Calculated properties

## vanadium adatom on tantalum (110)
r2SCAN+rVV10 results
shortest adatom–Ta bond length at the global-minimum site: 2.57 Å
height above the topmost atom of the clean surface at the most stable adsorption site: 1.90 Å
Bader charge at the preferred adsorption site: 0.12 e
absolute Hirshfeld spin moment of the adatom at its most stable site: 2.67 μB